DFT results

crystal, symmetry, system, method, remark, result
zinc-blende GaP, "F-43m, No. 216", "defect pair of Cd at the Ga position and interstitial H, charge 0, atom: P with 3 Ga at 2.33 to 2.34 Å and 1 Cd at 2.44 Å, 2.4 Å from the defect", HSE06 ΔSCF on r²SCAN geometries, "such values missed their lab check, which had only other elements; one k-point can split like atoms by about 0.3 eV", P 2p XPS chemical shift relative to the defect-free host -0.32 eV
zinc-blende InP, "F-43m, No. 216", "defect pair of N at the P position and a P vacancy defect, charge +1, atom: P with 4 In at 2.54 to 2.60 Å, 4.1 Å from the defect", r²SCAN ΔSCF, "such values missed their lab check, which had only other elements; one k-point can split like atoms by about 0.3 eV", P 2p XPS chemical shift relative to the defect-free host 0.40 eV; initial-state contribution to the P 2p core-level shift relative to the perfect crystal 0.45 eV; final-state contribution to the P 2p core-level shift relative to the perfect crystal -0.05 eV
HfSiO4, "I4_1/amd, No. 141", "defect pair of P at the Si position and Y at the Hf position, charge 0, atom: P with 4 O at 1.53 to 1.55 Å, part of the defect", r²SCAN ΔSCF, "such values missed their lab check, which had only other elements", P 2p BE shift referenced to the phosphorus-on-silicon defect with charge +1 -0.44 eV; P 2p initial-state CLS vs. P_Si (q = +1) -0.47 eV; final-state contribution to the P 2p core-level shift relative to P on the Si site in charge state +1 0.03 eV